Simulation summary

Compound; Symmetry; System; Functional; Remark; Result; lab value
SrNi2Ag3; P6/mmm, #191; (0001)-plane biaxial strain: +1%; DFT-r2SCAN; doubtful; density of states within about 0.2 eV of the Fermi level 0.515 states/eV per atom; -
bismuth trioxide (Bi2O3); P-3m1, #164; -; HSE06@PBE; -; calculated smallest direct gap 2.462 eV; Bi2O3 (β, tetragonal, P-421c): band gap 2.58 eV
Na2Cu2TeO6; C2/m, #12; ε = +1.5% along [001], all other strain components zero; DFT-PBEsol; -; net magnetic moment 0.0 μB per atom; -
CdHg5Te6; C2, #5; (001)-plane biaxial strain: +2%; DFT (LDA); -; "hole mass (harmonic mean over directions) 0.576 m_e; energy relative to the unstrained cell 5.224 meV/atom; mean in-plane stress, positive in tension 1.387 GPa"; -
B2NAs; P-3m1; -; LAK; -; density of states within about 0.2 eV of the Fermi level 0.225 states/eV per atom; -
Ba2ZrNbO6; P4/mmm, #123; -; SevenNet-0 (machine-learned potential); without LO-TO splitting; highest zone-center phonon frequency 594 cm⁻¹; -
TiIrO4; Cmmm; +1.5% uniaxial strain along [001], other dimensions held; DFT (LDA); -; "density of states within about 0.2 eV of the Fermi level 0.358 states/eV per atom; energy relative to the unstrained cell 4.038 meV/atom; uniaxial stress, positive in tension 8.281 GPa"; -
VCo6Ge3Si3; P6mm; -; PET-OMat-S (machine-learned potential); without LO-TO splitting; highest zone-center phonon frequency 452 cm⁻¹; -
germanium monosulfide (GeS); R3m, #160; (0001)-plane biaxial strain: -0.75%; GW (G0W0 from PBE); doubtful: the step to a band edge, which was taken from another method's bands, may not hold here; calculated band gap 0.3 eV; unstrained GeS (Pnma): band gap 1.6 eV
Rb3Ta2NbO9; P-3m1, #164; -; SevenNet-l3i5 (machine-learned potential); -; "shear modulus (Hill average) 112.8 GPa; Young's modulus (Hill average) 279.7 GPa; elastic constant C11 322.0 GPa; elastic constant C12 97.62 GPa; elastic constant C13 117.1 GPa; elastic constant C33 302.5 GPa"; -
InGa2PAs2; I-4m2, #119; -; DFT (LDA); -; "elastic constant C13 53.76 GPa; elastic constant C33 112.2 GPa; elastic constant C44 50.43 GPa; Poisson's ratio (Hill average) 0.266; Vickers hardness (empirical estimate) 6.072 GPa; longitudinal speed of sound in a polycrystal 4.908 km/s"; -
TaAl; R-3m, #166; -; DFT-PBE; -; volume 17 Å³ per atom; -
MnFe6Co; P4/mmm, #123; P4/mmm-type order, 100% pairs of dissimilar atoms; DFT-PBEsol; -; net magnetic moment 2.1 μB per atom; -
W2S3Se; P2/m, #10; -; DFT-HSE06; -; calculated band gap 1.3 eV; -
In2TeSe; R3m; -; PBE+D3(BJ); -; lowest optical phonon at the zone centre (negative if imaginary) 34.33 cm⁻¹; -
rhombohedral iron trifluoride; -; (0001)-plane biaxial strain: +3%; DFT-PBE; -; net magnetic moment 0.0 μB per atom; -